Calculated properties

crystal & case & theory & remark & result \\
\hline
the reaction SiH3CH3* → CH3* + SiH3* on Ni/Si-terminated NiSi(111) precovered with 5.2 CH3 per nm² & 1.16 nm² cell & harmonic transition-state theory on optB88-vdW//rev-vdW-DF2 & the same calculation in rev-vdW-DF2 missed its lab check on clean surfaces' barriers; the barrier may be too high, as the path starts above the reactants' lowest state; the layer rearranges into a higher form than its reference, and a lower one may exist & log10 k$_{fwd}$ (s⁻¹) at 200 °C -10.3; log10 k$_{fwd}$ (s⁻¹) at 300 °C -6.9; log10 k$_{fwd}$ (s⁻¹) at 400 °C -4.4; common logarithm of the rate constant of the back reaction in s⁻¹ per site, at 300 °C and unit coverages 0.6; log10(reaction probability per collision from the gas) at 300 °C, site blocking by the layer ignored -18.7 \\
BH* dissociation into B* and H* on F-covered Ir(211) (14.6 F atoms nm⁻²) & 1.09 nm² of surface per periodic cell & harmonic transition-state theory on rev-vdW-DF2 & this method missed its lab check on clean surfaces' barriers; the layer rearranges into a higher form than its reference, and a lower one may exist; the layer has a lower arrangement that the search missed; the layer rearranges into a lower form than its reference & log10 k$_{fwd}$ (s⁻¹) at 200 °C 6.4; log10 k$_{fwd}$ (s⁻¹) at 300 °C 7.6; log10 k$_{fwd}$ (s⁻¹) at 400 °C 8.5 \\
reaction Mo(CH2CHCH2)Cp(CO)2* + H* → Mo(CH2CHCH2)(CO)2* + CpH* on Mo(111) & - & harmonic transition-state theory on rev-vdW-DF2 & this method missed its lab check on barriers; the path may rise further; the barrier may be far too high, as the path may not begin at the reactant's lowest pose; only an estimate, as no saddle converged & base-10 logarithm of the per-site forward rate constant in s⁻¹ at 200 °C and unit coverages -6.1; base-10 logarithm of the per-site forward rate constant in s⁻¹ at 300 °C and unit coverages -2.7; base-10 logarithm of the per-site forward rate constant in s⁻¹ at 400 °C and unit coverages -0.3; common logarithm of the rate constant of the back reaction in s⁻¹ per site, at 300 °C and unit coverages -4.9 \\
surface reaction Al(C$_2$H$_5$)(CH$_3$O)* → Al(C$_2$H$_5$)* + CH$_3$O* over Al-terminated D0_23-ZrAl$_3$(110) & - & harmonic transition-state theory on rev-vdW-DF2 & this method missed its lab check on barriers & log10 k$_{fwd}$ (s⁻¹) at 200 °C 5.8; log10 k$_{fwd}$ (s⁻¹) at 300 °C 6.9; log10 k$_{fwd}$ (s⁻¹) at 400 °C 7.6; common logarithm of the rate constant of the back reaction in s⁻¹ per site, at 300 °C and unit coverages 8.1 \\
HCOOH(ads) → HCO(ads) + OH(ads) on Ru(0001) at a p-cymene precoverage of 0.6 nm⁻² & 1.59 nm² cell, cymene: p-cymene & harmonic transition-state theory on optB88-vdW//rev-vdW-DF2 & the same calculation in rev-vdW-DF2 missed its lab check on clean surfaces' barriers & log10 k$_{fwd}$ (s⁻¹) at 200 °C 9.7; log10 k$_{fwd}$ (s⁻¹) at 300 °C 10.1; log10 k$_{fwd}$ (s⁻¹) at 400 °C 10.4 \\
cyclo[C(CH$_2$O)CHCHCHCH]* → cyclo[C(CHO)CHCHCHCH]* + H* on Rh(100) & - & harmonic transition-state theory on rev-vdW-DF2 & this method missed its lab check on barriers & log10 k$_{fwd}$ (s⁻¹) at 200 °C 7.1; log10 k$_{fwd}$ (s⁻¹) at 300 °C 8.3; log10 k$_{fwd}$ (s⁻¹) at 400 °C 9.1; common logarithm of the rate constant of the back reaction in s⁻¹ per site, at 300 °C and unit coverages 4.5 \\
reaction Si2H6* → 2 SiH3* on Si-terminated tetragonal MoSi2(112) precovered with 2.4 (CH3)3CN per nm² & 1.65 nm² of surface per periodic cell & harmonic transition-state theory on rev-vdW-DF2 & this method missed its lab check on clean surfaces' barriers & log10 k$_{fwd}$ (s⁻¹) at 200 °C -3.0; log10 k$_{fwd}$ (s⁻¹) at 300 °C -0.6; log10 k$_{fwd}$ (s⁻¹) at 400 °C 1.1; common logarithm of the rate constant of the back reaction in s⁻¹ per site, at 300 °C and unit coverages -3.8; log10(reaction probability per collision from the gas) at 300 °C, site blocking by the layer ignored -13.0 \\
the reaction SiH3N(CH3)2* → SiH2N(CH3)2* + H* on Si-terminated Mo3Si(110) precovered with 3.0 CO per nm² & 1.35 nm² cell & harmonic transition-state theory on RPBE//rev-vdW-DF2 & may be too fast, as any rise to the separated fragments isn't counted & log10 k$_{fwd}$ (s⁻¹) at 200 °C 13.0; log10 k$_{fwd}$ (s⁻¹) at 300 °C 13.1; log10 k$_{fwd}$ (s⁻¹) at 400 °C 13.1; log10(reaction probability per collision from the gas) at 300 °C, site blocking by the layer ignored 0.0 \\
CH$_2$CNCH* → CH$_2$CN* + CH* on Co/Si-terminated CoSi$_2$(110) & - & harmonic transition-state theory on r²SCAN+rVV10//rev-vdW-DF2 & the same calculation in rev-vdW-DF2 missed its lab check on barriers & log10 k$_{fwd}$ (s⁻¹) at 200 °C 0.4; log10 k$_{fwd}$ (s⁻¹) at 300 °C 2.6; log10 k$_{fwd}$ (s⁻¹) at 400 °C 4.2; common logarithm of the rate constant of the back reaction in s⁻¹ per site, at 300 °C and unit coverages 2.3 \\
the reaction Al(CH3CH(CH2)CH3)F* → AlF* + CH3CH(CH2)CH3* on Al/Ru-terminated RuAl(110) & - & harmonic transition-state theory on rev-vdW-DF2 & this method missed its lab check on barriers & log10 k$_{fwd}$ (s⁻¹) at 200 °C 12.4; log10 k$_{fwd}$ (s⁻¹) at 300 °C 12.5; log10 k$_{fwd}$ (s⁻¹) at 400 °C 12.5; common logarithm of the rate constant of the back reaction in s⁻¹ per site, at 300 °C and unit coverages 8.4 \\
the reaction Zr(CH3O)(MeCp)2(CH3)* → Zr(CH3O)(MeCp)2(CH2)* + H* on Si-terminated ZrSi2(021) (axes c < a < b) & - & harmonic transition-state theory on optB88-vdW//rev-vdW-DF2 & the same calculation in rev-vdW-DF2 missed its lab check on barriers & log10 k$_{fwd}$ (s⁻¹) at 200 °C 6.3; log10 k$_{fwd}$ (s⁻¹) at 300 °C 7.4; log10 k$_{fwd}$ (s⁻¹) at 400 °C 8.3; common logarithm of the rate constant of the back reaction in s⁻¹ per site, at 300 °C and unit coverages -0.9; log₁₀ of the surface reaction probability per collision from the gas phase at 300 °C -0.1 \\
reaction Hf(N(CH3)2)4(NH2)* → Hf(HN(CH3)2)(N(CH3)2)3(NH)* on Hf/N-terminated HfN(100) & - & harmonic transition-state theory on rev-vdW-DF2 & this method missed its lab check on barriers & log10 k$_{fwd}$ (s⁻¹) at 200 °C 1.4; log10 k$_{fwd}$ (s⁻¹) at 300 °C 3.2; log10 k$_{fwd}$ (s⁻¹) at 400 °C 4.5; log₁₀ of the backward rate constant k$_b$ (s⁻¹) at 300 °C 4.2 \\
elementary step SiH$_3$Cl* → SiH$_3$* + Cl* on CoSi(100) (Co/Si termination) precovered with 8.5 Cl nm⁻² & 1.17 nm² of surface per periodic cell & harmonic transition-state theory on rev-vdW-DF2 & this method missed its lab check on clean surfaces' barriers; the surface itself rearranges; an adsorbed state may be short-lived; the saddle has no imaginary mode on a rigid slab; the layer rearranges into a higher form than its reference, and a lower one may exist & log10 k$_{fwd}$ (s⁻¹) at 200 °C -24.4; log10 k$_{fwd}$ (s⁻¹) at 300 °C -18.4; log10 k$_{fwd}$ (s⁻¹) at 400 °C -14.2 \\